transition-state theory on RPBE with r2SCAN+rVV10's prefactor predicts that a single Ru adatom on the W_0.75Ge_0.25 top layer of W(110) (remark: not checked against measurements; the added element's arrangement is assumed; the prefactor is assumed, and may be tenfold off) has a per-path rate constant for adatom exchange with a surface atom at 25 °C of 3.5e+08 s⁻¹, a per-path rate constant for adatom exchange with a surface atom at 100 °C of 2e+09 s⁻¹, a per-path rate constant for adatom exchange with a surface atom at 250 °C of 1.4e+10 s⁻¹ and a per-path rate constant for adatom exchange with a surface atom at 400 °C of 4.3e+10 s⁻¹.
transition-state theory on PBEsol gives a single Mo adatom on Cu(111) with Ta in a quarter of its top layer (remark: not checked against measurements; the adatom is metastable, as it's lower once it enters or rearranges the surface; the adatom is partly embedded, or the surface buckles under it; functionals disagree on its spin; the added element's arrangement is assumed; the prefactor is assumed, and may be tenfold off) a per-path rate constant for adatom exchange with a surface atom at 25 °C of 5000 s⁻¹, a per-path rate constant for adatom exchange with a surface atom at 100 °C of 420000 s⁻¹, a per-path rate constant for adatom exchange with a surface atom at 250 °C of 7.2e+07 s⁻¹ and a per-path rate constant for adatom exchange with a surface atom at 400 °C of 1.3e+09 s⁻¹.
transition-state theory on r2SCAN+rVV10 predicts that a single Ru adatom on the Ta_0.75Si_0.25 top layer of Ta(110) (remark: not checked against measurements; the added element's arrangement is assumed; the prefactor is assumed, and may be tenfold off) has a per-path rate constant for adatom exchange with a surface atom at 25 °C of 1.2 s⁻¹, a per-path rate constant for adatom exchange with a surface atom at 100 °C of 410 s⁻¹, a per-path rate constant for adatom exchange with a surface atom at 250 °C of 300000 s⁻¹ and a per-path rate constant for adatom exchange with a surface atom at 400 °C of 1.2e+07 s⁻¹.
transition-state theory on RPBE with PBEsol's prefactor predicts that a single Mo adatom on the Ru_0.75Mg_0.25 top layer of Ru(0001) (remark: not checked against measurements; the added element's arrangement is assumed; the prefactor is assumed, and may be tenfold off) has a per-path rate constant for adatom exchange with a surface atom at 25 °C of 2.5e-31 s⁻¹, a per-path rate constant for adatom exchange with a surface atom at 100 °C of 1.2e-22 s⁻¹, a per-path rate constant for adatom exchange with a surface atom at 250 °C of 9.6e-13 s⁻¹ and a per-path rate constant for adatom exchange with a surface atom at 400 °C of 3e-07 s⁻¹.
transition-state theory on r2SCAN+rVV10 gives a single Mo adatom on Mo(110) with In in a quarter of its top layer (remark: not checked against measurements; the added element's arrangement is assumed; the prefactor is assumed, and may be tenfold off) a per-path rate constant for adatom exchange with a surface atom at 25 °C of 2e-25 s⁻¹, a per-path rate constant for adatom exchange with a surface atom at 100 °C of 8.2e-18 s⁻¹, a per-path rate constant for adatom exchange with a surface atom at 250 °C of 3.9e-09 s⁻¹ and a per-path rate constant for adatom exchange with a surface atom at 400 °C of 0.00026 s⁻¹.
transition-state theory on PBEsol with r2SCAN+rVV10's prefactor predicts that an isolated Co adatom on Al(111) (remark: the same calculation in r2SCAN+rVV10 missed its lab check on barriers; functionals disagree on its spin; the prefactor is assumed, and may be tenfold off) has a per-path rate constant for adatom exchange with a surface atom at 25 °C of 9.1e+10 s⁻¹.
transition-state theory on r2SCAN+rVV10 with RPBE's prefactor gives an isolated Ru adatom on Co(0001) with 25% Sn in the top layer (remark: not checked against measurements; the added element's arrangement is assumed; the prefactor is assumed, and may be tenfold off) a per-path rate constant for adatom exchange with a surface atom at 25 °C of 3.9e-11 s⁻¹, a per-path rate constant for adatom exchange with a surface atom at 100 °C of 1.4e-06 s⁻¹, a per-path rate constant for adatom exchange with a surface atom at 250 °C of 0.23 s⁻¹ and a per-path rate constant for adatom exchange with a surface atom at 400 °C of 170 s⁻¹.
transition-state theory on RPBE gives a single Rh adatom on two layers of pseudomorphic Co on Rh(111) (remark: not checked against measurements; it's partly embedded in the top layer; the added element's arrangement is assumed; the prefactor is assumed, and may be tenfold off) a per-path rate constant for adatom exchange with a surface atom at 25 °C of 250 s⁻¹, a per-path rate constant for adatom exchange with a surface atom at 100 °C of 38000 s⁻¹, a per-path rate constant for adatom exchange with a surface atom at 250 °C of 1.3e+07 s⁻¹ and a per-path rate constant for adatom exchange with a surface atom at 400 °C of 3.5e+08 s⁻¹.